Computed values

## hexagonal InAgZr in P63/mmc
r2SCAN results
average atomic basin volume of zirconium from Bader analysis: 17.2 Å^3
average atomic basin volume of silver from Bader analysis: 21.8 Å^3
average atomic basin volume of indium from Bader analysis: 22.3 Å^3

## V6SnGe in Amm2
r2SCAN results
average atomic basin volume of vanadium from Bader analysis: 12.4 Å^3
average atomic basin volume of tin from Bader analysis: 21.8 Å^3
average atomic basin volume of germanium from Bader analysis: 19.6 Å^3

## Sr3Co2Ni4P6 in Immm
r2SCAN results
average atomic basin volume of strontium from Bader analysis: 18.0 Å^3
average atomic basin volume of cobalt from Bader analysis: 11.9 Å^3
average atomic basin volume of nickel from Bader analysis: 12.1 Å^3
average atomic basin volume of phosphorus from Bader analysis: 20.8 Å^3

## orthorhombic Pt5IrRh6 in Immm
r2SCAN results
average atomic basin volume of rhodium from Bader analysis: 13.4 Å^3
average atomic basin volume of iridium from Bader analysis: 15.0 Å^3
average atomic basin volume of platinum from Bader analysis: 15.5 Å^3

## ScCu3 in R-3m
r2SCAN results
average atomic basin volume of scandium from Bader analysis: 11.5 Å^3
average atomic basin volume of copper from Bader analysis: 15.0 Å^3

## orthorhombic RhSbTe in Pca21
r2SCAN results
average atomic basin volume of rhodium from Bader analysis: 18.7 Å^3
average atomic basin volume of antimony from Bader analysis: 22.6 Å^3
average atomic basin volume of tellurium from Bader analysis: 25.7 Å^3

## monoclinic Ag2BaSiTe2Se2 in C2
r2SCAN+rVV10 results
average atomic basin volume of silver from Bader analysis: 22.9 Å^3
average atomic basin volume of barium from Bader analysis: 28.1 Å^3
average atomic basin volume of silicon from Bader analysis: 11.5 Å^3
average atomic basin volume of tellurium from Bader analysis: 38.5 Å^3
average atomic basin volume of selenium from Bader analysis: 32.7 Å^3

## rhombohedral IrCa2B in R3m
r2SCAN+rVV10 results
average atomic basin volume of calcium from Bader analysis: 18.6 Å^3
average atomic basin volume of iridium from Bader analysis: 29.4 Å^3
average atomic basin volume of boron from Bader analysis: 11.2 Å^3

## KZnAuTe2 in Cmme
r2SCAN+rVV10 results
average atomic basin volume of potassium from Bader analysis: 24.9 Å^3
average atomic basin volume of zinc from Bader analysis: 15.9 Å^3
average atomic basin volume of gold from Bader analysis: 29.5 Å^3
average atomic basin volume of tellurium from Bader analysis: 43.2 Å^3

## hexagonal RuV2N in P63/mmc
r2SCAN results
average atomic basin volume of vanadium from Bader analysis: 8.7 Å^3
average atomic basin volume of ruthenium from Bader analysis: 17.8 Å^3
average atomic basin volume of nitrogen from Bader analysis: 9.2 Å^3

## trigonal Al2MgLa3 in P-3m1
r2SCAN results
average atomic basin volume of lanthanum from Bader analysis: 27.3 Å^3
average atomic basin volume of magnesium from Bader analysis: 21.1 Å^3
average atomic basin volume of aluminum from Bader analysis: 34.9 Å^3

## monoclinic C8H4N2S2 in P21/c
r2SCAN+rVV10 results
average atomic basin volume of carbon from Bader analysis: 9.6 Å^3
average atomic basin volume of hydrogen from Bader analysis: 6.0 Å^3
average atomic basin volume of nitrogen from Bader analysis: 16.2 Å^3
average atomic basin volume of sulfur from Bader analysis: 24.2 Å^3

## MnFe2Zn6 in C2/m
r2SCAN results
average atomic basin volume of manganese from Bader analysis: 12.2 Å^3
average atomic basin volume of iron from Bader analysis: 12.9 Å^3
average atomic basin volume of zinc from Bader analysis: 13.8 Å^3

## tetragonal Al2Pd5Mn in I4/mmm
r2SCAN results
average atomic basin volume of manganese from Bader analysis: 11.7 Å^3
average atomic basin volume of palladium from Bader analysis: 18.7 Å^3
average atomic basin volume of aluminum from Bader analysis: 5.5 Å^3

## GdRuSi in P4/nmm
r2SCAN results
average atomic basin volume of gadolinium from Bader analysis: 20.3 Å^3
average atomic basin volume of ruthenium from Bader analysis: 18.6 Å^3
average atomic basin volume of silicon from Bader analysis: 19.9 Å^3

## monoclinic TlAgSe2O6 in C2/c
r2SCAN results
average atomic basin volume of thallium from Bader analysis: 16.0 Å^3
average atomic basin volume of silver from Bader analysis: 20.3 Å^3
average atomic basin volume of selenium from Bader analysis: 15.1 Å^3
average atomic basin volume of oxygen from Bader analysis: 14.4 Å^3